DFT results

With GGA-PBE, we obtain for Mg2CdZnO4 (space group P3m1) a bulk modulus K of 106 GPa.
Calculations on Al2Ga2SbAs3 (space group Cmm2) with r²SCAN yield a bulk modulus K of 68 GPa.
With MACE-MPA-0 (machine-learned potential), we obtain for Mg3ZnO4 (space group Pm-3m) a bulk modulus K of 157 GPa.
With SevenNet-l3i5 (machine-learned potential), we obtain for Al3Ga5Te2Se2S4 (space group P1) a bulk modulus K of 28 GPa.
With MACE-MPA-0 (machine-learned potential), we obtain for Ga4AsP3 (space group P-43m) a bulk modulus K of 79 GPa.
Calculations on rock-salt YN (space group Fm-3m) with PET-MAD-S 1.6 (machine-learned potential) yield a bulk modulus K of 149 GPa.
With MACE-MPA-0 (machine-learned potential), we obtain for Ga5P2As3 (space group Imm2) a bulk modulus K of 73 GPa.
With r2SCAN+D3(BJ), we obtain for CdHgSe2 (space group P-4m2) a bulk modulus K of 53 GPa.
Calculations on Ba2HfZrSO5 (space group Imma) with SevenNet-0 (machine-learned potential) yield a bulk modulus K of 140 GPa.
With PBE+D3(BJ), we obtain for LiBiCl4 (space group C2/m) a bulk modulus K of 17 GPa.
Calculations on WMoPt3Al7 (space group P312) with PET-OMAD-S (machine-learned potential) yield a bulk modulus K of 161 GPa.
Calculations on Si5CGe4 (space group R3m) with PET-OMAD-S (machine-learned potential) yield a bulk modulus K of 88 GPa.
Calculations on PdAuAl4 (space group R-3m) with PET-OMAD-S (machine-learned potential) yield a bulk modulus K of 108 GPa.
Calculations on Nb3AsP2 (space group C2) with SevenNet-l3i5 (machine-learned potential) yield a bulk modulus K of 181 GPa.
With GGA-PBEsol, we obtain for SnSi3CGe3 (space group Cm) a bulk modulus K of 89 GPa.
With PET-MAD-S 1.6 (machine-learned potential), we obtain for AlBNAs (space group Cm) a bulk modulus K of 88 GPa.